unsupported 6-cation-layer (001) slab cleaved from ferroelectric o-Hf$_{0.5}$Zr$_{0.5}$O$_{2}$ (Pca21), c is the polar axis, cation planes alternate between Hf and Zr, added ion pairs (H⁺ on the negative surface, OH⁻ on the positive), 2 per 1×2 cell of 53 Å²
functional: one-shot HSE06 on r2SCAN+rVV10 orbitals and geometries
remark: not checked against measurements; sensitive to the arrangement of H; the k-mesh can miss a band edge
ionization energy (IE) of the surface toward which the polarization points: 7.61 eV
ionisation energy at the polarisation's negative face: 6.65 eV
EA (positive polar face): 2.27 eV
EA of the negatively polarized surface: 1.31 eV
computed VBM–CBM gap (counting any surface states): 5.33 eV